First-principles data

zinc metastannate [R32], -2% biaxial strain in the (0001) plane by PBEsol → strain perpendicular to the (0001) plane 1.861 %
Cd3 Se1 Te5 Zn3 [Cm] by PBEsol → unit-cell parameter a 22.87 Å, unit-cell parameter b 4.386 Å, lattice constant c 7.612 Å, crystal density 5.766 g/cm3, average distance from each atom to its closest neighbor 2.632 Å, cell angle beta (conventional cell) 109.4 °
Mn2 Ni1 Se4 [Fd-3m] by LDA → electronic density of states near the Fermi level (within about 0.4 eV) 0.674 states/eV per atom, spin polarization ratio near the Fermi energy -5.24 %, largest single-site spin moment (m_max) 2.878 μ_B
Ba1 O6 Pb1 Sn2 [P4/mmm] by mBJ (remark: doubtful) → direction-averaged hole mass mh (harmonic mean) 1.545 mₑ